DFT results

Task: estimate the r²SCAN result for MgIn6Bi (C2/m).
Answer: unscreened Drude plasma frequency ħω_p 4.92 eV, lowest unscreened intraband plasma energy over electric-field directions 3.70 eV, ħω of the lowest plasmon 11.12 eV, Q_LSP (−ε′/ε″) at 633 nm 0.99, solar-weighted absorptance of an optically thick sample 22 % and luminous transmittance of a 10 nm thick film 16 %

Q: What does r²SCAN give for Al4Fe2Sc (I4/mmm, no. 139)?
A: The free-carrier plasma frequency is 2.33 eV, the root-mean-square Fermi velocity is 2.38 ×10⁵ m/s, the product of electrical resistivity ρ and carrier mean free path λ is 25.1 ×10⁻¹⁶ Ω m², the minimum plasma energy ħω_p is 1.97 eV, the ωp,max is 2.50 eV and the resistivity × MFP along the best axis is 22.4 ×10⁻¹⁶ Ω m².

Task: estimate the r²SCAN+rVV10 result for PuCe2I6 (C2/m, no. 12).
Answer: calculated Eg 0.00 eV

Task: estimate the r²SCAN result for Fe8RuS8 (Fm-3m).
Answer: E_f -0.49 eV atom⁻¹

Q: What does r²SCAN give for Ga2Zn5Ag4 (P2/m, no. 10)?
A: The ε2 at 3 eV excluding the intraband (Drude) term is 10 and the ε2 at 5 eV excluding the intraband (Drude) term is 3.0.

Q: What does r²SCAN+U give for ScCoLa2O6 (Fm-3m, no. 225)?
A: The G is 108 GPa, the modulus of elasticity in tension is 274 GPa, the Poisson ratio is 0.27, the density ρ is 6.68 g/cm³, the incompressibility K is 197 GPa and the universal anisotropy index A^U is 0.41.

Q: What does r²SCAN+rVV10 give for AlGaS3 (P2_1/m, no. 11)?
A: The Al NQCC (absolute value) is 8.73 MHz and the Al NQR frequency ν_NQR (highest line) is 2.60 MHz.

Q: What does r²SCAN give for Sc6Te2S (C2/m, no. 12)?
A: The ε2 at 0.5 eV excluding the intraband (Drude) term is 50, the ε2 at 0.75 eV excluding the intraband (Drude) term is 35, the ε2 at 1 eV excluding the intraband (Drude) term is 25, the ε2 at 1.25 eV excluding the intraband (Drude) term is 21, the ε2 at 1.5 eV excluding the intraband (Drude) term is 18 and the ε2 at 2 eV excluding the intraband (Drude) term is 14.